First-principles data

rhombohedral Ge6 Sn1 in R-3, (3-2-12) surface by r2SCAN+rVV10 => E_surf 1.15 J/m2
triclinic Ag12 Ge5 Hg6 Pb1 S24 in P1 by r2SCANh => calculated energy band gap 1.23 eV
monoclinic K2 O7 W2 in P21/c by r2SCANh => calculated energy band gap 3.70 eV
NaSr3SbO6 in R-3c, (01-12) surface by r2SCAN+rVV10 => E_surf 1.31 J/m2
tetragonal Ge4 K2 Ni4 Sr1 in I4/mmm by r2SCAN+rVV10 => formation energy from the elements -0.31 eV atom⁻¹
orthorhombic Ni2 Rh3 Ta10 in Pnnm, (010) surface, ISPIN = 1 by DFT (r2SCAN) => E_surf 2.88 J/m2
W2Tc3 in P42/mnm, (201) surface by DFT (r2SCAN) => work function 4.49 eV
CsBaTa3Ru8In2Sn5 in Pmm2 by r2SCAN+rVV10 (remark: the magnetic order is undecided) => highest magnetic moment on any atom 0.07 μB, J_s 0.00 T, Fermi-level spin polarization magnitude 5 %
hexagonal Al1 B4 V1 in P6/mmm by DFT (r2SCAN) => V/N 8.2 Å3/atom
tetragonal La1 O1 P1 Zn1 in P4/nmm by hybrid DFT (HSE06) => calculated energy band gap 1.43 eV; vs measured: band gap 1.5 eV (approximate)
hexagonal Al6 Co3 Sc1 Si2 in P6/mmm, (11-21) surface by DFT (r2SCAN) (remark: perhaps lowered by a distortion) => E_surf 1.06 J/m2
Ca6Cd2As2S5 in R-3m by r2SCAN+rVV10 => net magnetization 0.00 μB per atom